CuCrW2O8 (C2/c); r²SCAN+U; calculated minimum direct band gap 0.87 eV; calculated energy gap including spin-orbit interaction 0.74 eV
perovskite CaOsO3; r2SCAN; shear modulus 75.5 GPa; modulus of elasticity 201 GPa; Poisson ratio 0.33; mass per unit volume 8.05 g/cm³; bulk modulus 197 GPa; universal anisotropy index A^U 1.0
chromium ditelluride (CrTe2) (P63/mmc); HSE06; calculated E_g 0.00 eV
Rb2AgHCl6 (P21/c); r²SCAN+rVV10; cell volume per atom 26.2 A^3/atom
CsNa2PuCl6 (R3); r²SCAN+rVV10 shifted to the HSE06 gap; long-wavelength limit of the optical refractive index n_∞ 1.61; high-frequency dielectric constant 2.59; n at 589 nm 1.63; double refraction at long wavelengths 0.007; Δn at 589 nm 0.008; V_d 55
hulsite (Fe3O2(BO3)); r²SCAN+U; conduction-band density-of-states effective mass 4.3 m_e; N_c at 300 K 2.2e+20 cm⁻³; E(next same-spin CB) − E(lowest CB) 0.42 eV; m_h* 8.2 m_e; DOS effective mass m*_DOS (holes) 11 m_e; N_V (300 K) 9.6e+20 cm⁻³
Ag2Mn3(P2O7)2 (P-1); r²SCAN+U; per-atom electron population of the occupied O(2p) states 5.1; occupied O 2p band center relative to the valence band maximum -4.21 eV
NiGeS3 (Amm2); r²SCAN+rVV10; conduction-band effective mass 0.80 m_e